First-principles data

PBE0-D3(BJ)/SMD//B3LYP-D4 predicts that Si-C bond scission in Si(OH)₃-CH₃ (low-k SiCOH cluster model) by aqueous F⁻ in the presence of NH₄⁺ (3 additional explicit water molecules, 1 M preassociated etchant, associative pathway) (remark: this method missed its lab check) has a G(reactant complex) − G(separated reactants) at 25 °C of 7.1 kJ/mol, a relative Gibbs energy of TS1 (Si-F formation, 25 °C, separated reactants taken as zero) of 56.7 kJ/mol, a G(adduct intermediate) − G(separated reactants) at 25 °C of 44.3 kJ/mol, a Gibbs free energy change ΔG on going from the separated reactants to the second TS (Si–C scission and hydrogen transfer) at 25 °C of 161.6 kJ/mol and a Gibbs free energy of the product complex relative to the separated reactants at 25 °C of -64.2 kJ/mol.
PBE0-D3(BJ)/SMD//B3LYP-D4 gives the reaction in water in which H₂O₂, acting with the H₃O⁺ cation, oxidizes the Ge–Si bond of Ge(SiH₃)(OH)₂-SiH₃ (a molecular model of SiGe) (extra explicit H2O: 3, etchant: 1 M and preassociated, oxidation: multistep) (remark: this method missed its lab check) a G(reactant complex) − G(separated reactants) at 25 °C of -3.0 kJ/mol, a free energy at 25 °C of the 1st intermediate, before bond scission, taking the separated reactants as zero of 63.9 kJ/mol, a G(TS2) − G(separated reactants) for the Ge–Si bond-breaking step at 25 °C of 84.0 kJ/mol, a G(INT2) − G(separated reactants) at 25 °C (bond cleaved, no new bond in its place) of 13.6 kJ/mol, a Gibbs energy of the third transition state relative to the separated reactants (Ge-O forms, O-O breaks and 2 H transfers, 25 °C) of 58.1 kJ/mol and a Gibbs free energy of the product complex relative to the separated reactants at 25 °C of -438.5 kJ/mol.
r2SCAN-D4/SMD//B3LYP-D4 predicts that hydrolytic Zr–N bond cleavage with H₃O⁺ in acidic aqueous solution (oxidised zirconium nitride surface modelled as a ZrF₃-NHZr(OH)₃ cluster) (with 3 extra water molecules treated explicitly, 1 mol L⁻¹ etchant, via hydrolysis) (remark: this method missed its lab check; includes the metal's uptake of water; the metal may hold too few waters; forms with a further bridge, which can be much lower, were left out) has a G(reactant complex) − G(separated reactants) at 25 °C of -158.0 kJ/mol, a ΔG(separated reactants → TS) at 25 °C for Zr–N rupture of -105.3 kJ/mol and a Gibbs free energy of the product complex relative to the separated reactants at 25 °C of -226.1 kJ/mol.
LC-ωPBE-D3(BJ)/SMD//B3LYP-D4 predicts that the aqueous cleavage of the Al-O bond of [C2H8AlO8]⁺ (SMILES O=C1[O][Al+:1](<-[OH2])(<-[OH2])(<-[OH2])(<-[OH2:2])[O]C1=O, between its mapped atoms) by water (water ligand exchange in neat water with 3 additional explicit waters) (remark: this method missed its lab check) has a G(reactant complex) − G(separated reactants) at 25 °C of -14.4 kJ/mol, a ΔG(separated reactants → TS) at 25 °C for Al–O rupture of 19.8 kJ/mol and a Gibbs free energy of the product complex relative to the separated reactants at 25 °C of -20.0 kJ/mol.
ωB97M-V/C-PCM//B3LYP-D4 gives the aqueous cleavage of the Si-Si bond of SiH2F-SiH3 (a cluster model of silicon) by HF2⁻ (3 further explicit waters, etchant at 1 mol/L, associative path) (remark: this method missed its lab check) a G(reactant complex) − G(separated reactants) at 25 °C of 24.6 kJ/mol, a free energy of intermediate 1 (adduct) at 25 °C with respect to the separated reactants of 5.5 kJ/mol, a free energy of the second transition state (Si–Si bond breaking) with respect to the isolated reactants at 25 °C of 65.8 kJ/mol, a Gibbs energy of the 2nd intermediate with respect to the infinitely separated reactants at 25 °C (bond ruptured, new group attached to the centre) of 58.5 kJ/mol, an INT3 free energy at 25 °C referenced to infinitely separated reactants (after bond scission, with a new group on the reaction center) of 49.7 kJ/mol and a Gibbs free energy of the product complex relative to the separated reactants at 25 °C of -118.4 kJ/mol.
PBE0-D3(BJ)/SMD//B3LYP-D4 predicts that In-P bond breaking by H2O in the water-solvated In(OH)₂(H₂O)-PH₂ cluster model of InP (hydrolysis pathway, in pure water, 3 extra water molecules treated explicitly) (remark: this method missed its lab check; includes the metal's uptake of water; the metal may hold too few waters) has a G(reactant complex) − G(separated reactants) at 25 °C of -6.9 kJ/mol, a ΔG‡ of the first step (H transfer) measured from the separated reactants at 25 °C of 67.5 kJ/mol, a ΔG of INT relative to isolated reactants at 25 °C (bond uncleaved, no new non-water ligand on the metal) of 33.9 kJ/mol and a Gibbs free energy of the product complex relative to the separated reactants at 25 °C of 32.0 kJ/mol.
ωB97M-V/C-PCM//B3LYP-D4 predicts that the breaking of the Si-O bond in a cluster model of SiO₂, Si(OSiH₃)(OH)F-OSiH₃, on reaction with HF in the aqueous phase (associative attack at 1 molar etchant, with 3 more water molecules included explicitly) (remark: this method missed its lab check) has a G(reactant complex) − G(separated reactants) at 25 °C of 27.2 kJ/mol, a Gibbs energy change at 25 °C on going from the separated reactants to transition state 1 (Si-F formation accompanied by 2 H transfers) of 51.8 kJ/mol, a free energy of intermediate 1 (adduct) at 25 °C with respect to the separated reactants of 35.1 kJ/mol, a Gibbs free energy change from the isolated reactants to the second transition state (hydrogen transfer) at 25 °C of 39.3 kJ/mol, a Gibbs free energy change from the separated reactants to the second intermediate, an adduct, at 25 °C of 37.2 kJ/mol and a relative Gibbs energy of TS3 (Si-O scission, 25 °C, separated reactants = 0) of 43.5 kJ/mol.
r2SCAN-D4/SMD//B3LYP-D4 predicts that the breaking of the Si-O bond in a cluster model of SiO₂, Si(OSiH₃)₂(OH)-OH, on reaction with HF in the aqueous phase (associative attack at 1 molar etchant, with 3 more water molecules included explicitly) (remark: this method missed its lab check) has a G(reactant complex) − G(separated reactants) at 25 °C of 8.9 kJ/mol, an activation free energy ΔG‡ from the isolated reactants to TS1 at 25 °C (H transfer with formation of the Si-F bond) of 48.5 kJ/mol, a free energy of intermediate 1 (adduct) at 25 °C with respect to the separated reactants of 35.6 kJ/mol, a free energy of the second transition state (2 hydrogen transfers) with respect to the isolated reactants at 25 °C of 42.6 kJ/mol, a Gibbs free energy change from the separated reactants to the second intermediate, an adduct, at 25 °C of 20.7 kJ/mol and a relative Gibbs energy of TS3 (Si-O scission, 25 °C, separated reactants = 0) of 35.1 kJ/mol.
r2SCAN-D4/SMD//B3LYP-D4 predicts that aqueous-phase rupture of the Si–O linkage by H2O, facilitated by H₃PO₄, in gallium silicate modeled as the cluster Si(OH)₃-OGa(OH)₂(H₂O) (associative attack at 1 molar etchant, with 3 more water molecules included explicitly) (remark: this method missed its lab check; includes the metal's uptake of water; the metal may hold too few waters; forms with a further bridge, which can be much lower, were left out) has a G(reactant complex) − G(separated reactants) at 25 °C of -34.5 kJ/mol, a free energy of intermediate 1 (adduct) at 25 °C with respect to the separated reactants of 31.2 kJ/mol, a free energy of the second transition state (2 hydrogen transfers) with respect to the isolated reactants at 25 °C of 32.1 kJ/mol, a Gibbs free energy change from the separated reactants to the second intermediate, an adduct, at 25 °C of 33.1 kJ/mol, a Gibbs free energy of TS3 (2 H transfers) relative to the separated reactants at 25 °C of 31.5 kJ/mol and a relative Gibbs energy of intermediate 3 (adduct, 25 °C, separated reactants = 0) of 34.2 kJ/mol.
PBE0-D3(BJ)/SMD//B3LYP-D4 gives aqueous-phase Si–N bond breaking by HF in silicon nitride modeled by the Si(OH)₃-N(SiH₃)₂ cluster (associative attack at 1 molar etchant, with 3 more water molecules included explicitly) (remark: this method missed its lab check) a G(reactant complex) − G(separated reactants) at 25 °C of 13.9 kJ/mol, a Gibbs energy change at 25 °C on going from the separated reactants to transition state 1 (Si-F formation accompanied by 2 H transfers) of 63.1 kJ/mol, a free energy of intermediate 1 (adduct) at 25 °C with respect to the separated reactants of 42.6 kJ/mol, a Gibbs free energy change from the isolated reactants to the second transition state (hydrogen transfer) at 25 °C of 59.4 kJ/mol, a Gibbs free energy change from the separated reactants to the second intermediate, an adduct, at 25 °C of 21.8 kJ/mol and a relative Gibbs energy of TS3 (Si-N scission, 25 °C, separated reactants = 0) of 22.5 kJ/mol.
ωB97M-V/C-PCM//B3LYP-D4 gives the aqueous cleavage of the Si-Si bond of Si(SiH3)2F-SiH3 (a cluster model of silicon) by water (3 further explicit waters, in pure water, associative path) (remark: this method missed its lab check) a G(reactant complex) − G(separated reactants) at 25 °C of 19.1 kJ/mol, a G(adduct intermediate) − G(separated reactants) at 25 °C of 86.3 kJ/mol, a ΔG(TS2) vs. separated reactants (Si–Si cleavage, 2 H transfers, 25 °C) of 115.3 kJ/mol and a Gibbs free energy of the product complex relative to the separated reactants at 25 °C of -72.3 kJ/mol.
ωB97M-V/C-PCM//B3LYP-D4 predicts that aqueous-phase Ge-O bond scission by HF in the SiGe oxide model cluster GeF₃-OSiH₃ (associative attack at 1 molar etchant, with 3 more water molecules included explicitly) (remark: this method missed its lab check) has a G(reactant complex) − G(separated reactants) at 25 °C of 43.1 kJ/mol, a free energy of intermediate 1 (adduct) at 25 °C with respect to the separated reactants of -7.1 kJ/mol, a ΔG(separated reactants → TS2) for Ge–F bond formation with transfer of H at 25 °C of 0.4 kJ/mol, a Gibbs free energy change from the separated reactants to the second intermediate, an adduct, at 25 °C of -28.8 kJ/mol, a relative Gibbs energy of intermediate 3 (adduct, 25 °C, separated reactants = 0) of -47.4 kJ/mol and a G_rel of the 4th intermediate (adduct, 25 °C, separated reactants as reference) of -11.3 kJ/mol.
PBE0-D3(BJ)/SMD//B3LYP-D4 predicts that rupture of the silicon–oxygen bond of the low-k organosilicate model compound Si(CH₃)(OH)₂-OSiH₃ by the OH⁻ anion in an aqueous medium (associative attack at 1 molar etchant, with 3 more water molecules included explicitly) (remark: this method missed its lab check) has a G(reactant complex) − G(separated reactants) at 25 °C of -15.6 kJ/mol, a relative Gibbs energy of TS1 (Si-O formation, 25 °C, separated reactants taken as zero) of 54.3 kJ/mol, a G(adduct intermediate) − G(separated reactants) at 25 °C of 33.6 kJ/mol, a G(TS2) − G(separated reactants) for the Si–O bond-breaking step at 25 °C of 43.2 kJ/mol and a Gibbs free energy of the product complex relative to the separated reactants at 25 °C of -17.4 kJ/mol.
ωB97M-V/C-PCM//B3LYP-D4 predicts that the aqueous cleavage of the Si-Si bond of SiH(OSiH3)(SiH3)-SiH3 (a cluster model of silicon's native oxide) by F⁻ (3 further explicit waters, etchant at 1 mol/L, associative path) (remark: this method missed its lab check) has a G(reactant complex) − G(separated reactants) at 25 °C of 23.9 kJ/mol, a free energy of intermediate 1 (adduct) at 25 °C with respect to the separated reactants of 25.7 kJ/mol, a Gibbs energy of the 2nd intermediate with respect to the infinitely separated reactants at 25 °C (bond ruptured, new group attached to the centre) of 47.0 kJ/mol, an INT3 free energy at 25 °C referenced to infinitely separated reactants (after bond scission, with a new group on the reaction center) of 54.6 kJ/mol, a Gibbs free energy of the fourth transition state (H transfer) relative to the separated reactants at 25 °C of 56.6 kJ/mol and a Gibbs free energy of the product complex relative to the separated reactants at 25 °C of -77.9 kJ/mol.
r2SCAN-D4/SMD//B3LYP-D4 predicts that the aqueous cleavage of the Si-O bond of SiH2(OSiH3)-OSiH3 (a cluster model of hydrogen silsesquioxane) by H3PO4 (3 further explicit waters, etchant at 1 mol/L, associative path) (remark: this method missed its lab check) has a G(reactant complex) − G(separated reactants) at 25 °C of 27.8 kJ/mol, a relative Gibbs energy of TS1 (Si-O formation, 25 °C, separated reactants taken as zero) of 61.9 kJ/mol, a free energy of intermediate 1 (adduct) at 25 °C with respect to the separated reactants of 57.7 kJ/mol, a Gibbs free energy change from the isolated reactants to the second transition state (hydrogen transfer) at 25 °C of 62.1 kJ/mol, a Gibbs free energy change from the separated reactants to the second intermediate, an adduct, at 25 °C of 63.2 kJ/mol and a Gibbs free energy of the product complex relative to the separated reactants at 25 °C of 31.7 kJ/mol.
ωB97M-V/C-PCM//B3LYP-D4 predicts that Si–N bond cleavage by F⁻ in the silicon nitride cluster model Si(NH₂)₃-NHSi(OH)₃ in aqueous solution (associative attack at 1 molar etchant, with 3 more water molecules included explicitly) (remark: this method missed its lab check) has a G(reactant complex) − G(separated reactants) at 25 °C of 21.2 kJ/mol, a relative Gibbs energy of TS1 (Si-F formation, 25 °C, separated reactants taken as zero) of 51.0 kJ/mol, a free energy of intermediate 1 (adduct) at 25 °C with respect to the separated reactants of 41.8 kJ/mol, a Gibbs free energy change from the separated reactants to the second intermediate, an adduct, at 25 °C of 5.9 kJ/mol, a free energy of the third activated complex (H transfer) relative to the sum of the individual reactant free energies at 25 °C of 54.0 kJ/mol and a relative Gibbs energy of intermediate 3 (adduct, 25 °C, separated reactants = 0) of 44.0 kJ/mol.
LC-ωPBE-D3(BJ)/SMD//B3LYP-D4 gives the aqueous cleavage of the Si-O bond of Si(CH3)(OH)2-OSiH3 (a cluster model of a low-k organosilicate) by water (helped by F⁻) (associative attack at 1 molar etchant, with 3 more water molecules included explicitly) (remark: this method missed its lab check) a G(reactant complex) − G(separated reactants) at 25 °C of 14.6 kJ/mol, a relative Gibbs energy of TS1 (Si-O formation, 25 °C, separated reactants taken as zero) of 80.1 kJ/mol, a G(adduct intermediate) − G(separated reactants) at 25 °C of 76.0 kJ/mol, a Gibbs energy of the Si–O cleavage/H-transfer transition state TS2 at 25 °C relative to the reactants at infinite separation of 106.3 kJ/mol and a Gibbs free energy of the product complex relative to the separated reactants at 25 °C of 24.4 kJ/mol.
r2SCAN-D4/SMD//B3LYP-D4 gives Ge–Sn bond cleavage in Ge(OH)₃-SnH₃ (a cluster model of GeSn) by HF₂⁻ in aqueous solution (associative attack at 1 molar etchant, with 3 more water molecules included explicitly) (remark: this method missed its lab check) a G(reactant complex) − G(separated reactants) at 25 °C of 12.4 kJ/mol, a relative Gibbs energy of TS1 (Ge-F formation, 25 °C, separated reactants taken as zero) of 36.6 kJ/mol, a free energy of intermediate 1 (adduct) at 25 °C with respect to the separated reactants of 29.9 kJ/mol, a G(TS2) − G(separated reactants) for the Ge–Sn bond-breaking step at 25 °C of 94.9 kJ/mol, a Gibbs energy of the 2nd intermediate with respect to the infinitely separated reactants at 25 °C (bond ruptured, new group attached to the centre) of 78.9 kJ/mol and a free energy of the third transition state (Ge–F bond forming, hydrogen transfer) with respect to the isolated reactants at 25 °C of 91.2 kJ/mol.
PBE0-D3(BJ)/SMD//B3LYP-D4 predicts that the aqueous cleavage of the Ge-H bond of Ge(SiH3)2F-H (a cluster model of SiGe) by HF (3 further explicit waters, etchant at 1 mol/L, associative path) (remark: this method missed its lab check) has a G(reactant complex) − G(separated reactants) at 25 °C of 29.7 kJ/mol, a G(adduct intermediate) − G(separated reactants) at 25 °C of 42.5 kJ/mol, a relative Gibbs energy of TS2 (Ge-H cleavage and H transfer, 25 °C, separated reactants = 0) of 115.3 kJ/mol and a Gibbs free energy of the product complex relative to the separated reactants at 25 °C of 15.1 kJ/mol.
ωB97M-V/C-PCM//B3LYP-D4 predicts that the aqueous cleavage of the Si-Ge bond of SiH(GeH3)(SiH3)-GeH3 (a cluster model of SiGe) by HF (3 further explicit waters, etchant at 1 mol/L, associative path) (remark: this method missed its lab check) has a G(reactant complex) − G(separated reactants) at 25 °C of 44.6 kJ/mol, a free energy of intermediate 1 (adduct) at 25 °C with respect to the separated reactants of 98.0 kJ/mol, a G(TS2) − G(separated reactants) for the Si–Ge bond-breaking step at 25 °C of 119.5 kJ/mol, a Gibbs energy of the 2nd intermediate with respect to the infinitely separated reactants at 25 °C (bond ruptured, new group attached to the centre) of 115.2 kJ/mol and a Gibbs free energy of the product complex relative to the separated reactants at 25 °C of -17.0 kJ/mol.
ωB97M-V/C-PCM//B3LYP-D4 predicts that H₃PO₄-assisted hydrolysis of the Si–N bond in the SiCN cluster model Si(NH₂)₃-N(CH₃)SiH₃ in aqueous solution (associative attack at 1 molar etchant, with 3 more water molecules included explicitly) (remark: this method missed its lab check) has a G(reactant complex) − G(separated reactants) at 25 °C of -11.7 kJ/mol, a free energy of intermediate 1 (adduct) at 25 °C with respect to the separated reactants of -21.5 kJ/mol, a free energy of the second transition state (2 hydrogen transfers) with respect to the isolated reactants at 25 °C of -1.2 kJ/mol, a Gibbs free energy change from the separated reactants to the second intermediate, an adduct, at 25 °C of -53.6 kJ/mol, a Gibbs free energy of TS3 (2 H transfers) relative to the separated reactants at 25 °C of 0.1 kJ/mol and a relative Gibbs energy of intermediate 3 (adduct, 25 °C, separated reactants = 0) of -6.7 kJ/mol.
LC-ωPBE-D3(BJ)/SMD//B3LYP-D4 gives the aqueous cleavage of the Si-O bond of Si(C2H5)(OH)2-OSiH3 (a cluster model of a low-k film or a silane's monolayer) by F⁻ (associative attack at 1 molar etchant, with 3 more water molecules included explicitly) (remark: this method missed its lab check) a G(reactant complex) − G(separated reactants) at 25 °C of 29.0 kJ/mol, a relative Gibbs energy of TS1 (Si-F formation, 25 °C, separated reactants taken as zero) of 68.7 kJ/mol, a G(adduct intermediate) − G(separated reactants) at 25 °C of 56.6 kJ/mol, a G(TS2) − G(separated reactants) for the Si–O bond-breaking step at 25 °C of 78.8 kJ/mol and a Gibbs free energy of the product complex relative to the separated reactants at 25 °C of 44.7 kJ/mol.
ωB97M-V/C-PCM//B3LYP-D4 gives W–O bond cleavage in WO₂(OH)-OWO₂OH (WO₃ cluster model) by HF₂⁻ and NH₄⁺ in aqueous solution (1 M pre-complexed etchant, +3 explicit H2O, new metal-ligand bond forms first) (remark: this method missed its lab check; includes the metal's uptake of water; the metal may hold too few waters; forms with a further bridge, which can be much lower, were left out) a G(reactant complex) − G(separated reactants) at 25 °C of -64.6 kJ/mol, a relative Gibbs energy of TS1 (W-F formation, 25 °C, separated reactants taken as zero) of -20.8 kJ/mol, a ΔG of the first intermediate (bond unbroken, new non-aqua ligand on the metal) vs. separated reactants at 25 °C of -69.3 kJ/mol, a ΔG(separated reactants → TS2) for W–F bond formation with transfer of H at 25 °C of -54.3 kJ/mol, a Gibbs free energy of the second intermediate (bond intact, new non-water ligand on the metal) relative to the separated reactants at 25 °C of -106.9 kJ/mol and a relative Gibbs energy of TS3 (W-O scission, 25 °C, separated reactants = 0) of -48.8 kJ/mol.
r2SCAN-D4/SMD//B3LYP-D4 gives H₃O⁺-mediated hydrolysis of the Si–N bond of the SiO_xN_y model cluster Si(OSiH₃)₂(OH)-NHSiH₃ in water (associative attack at 1 molar etchant, with 3 more water molecules included explicitly) (remark: this method missed its lab check) a G(reactant complex) − G(separated reactants) at 25 °C of 29.8 kJ/mol, a relative Gibbs energy of TS1 (Si-O formation, 25 °C, separated reactants taken as zero) of 49.7 kJ/mol, a G(adduct intermediate) − G(separated reactants) at 25 °C of 29.7 kJ/mol, a Gibbs energy of the Si–N cleavage/H-transfer transition state TS2 at 25 °C relative to the reactants at infinite separation of 42.4 kJ/mol and a Gibbs free energy of the product complex relative to the separated reactants at 25 °C of -29.8 kJ/mol.